DFT results

PrZn$_3$P$_3$ (space group #194) by GW (G0W0 from HSE06) (remark: 4f levels left out) => calculated band gap 0.71 eV
Ca$_8$Ir$_2$In (space group #5) by DFT (r2SCAN) => N(E$_F$) 0.59 per eV per atom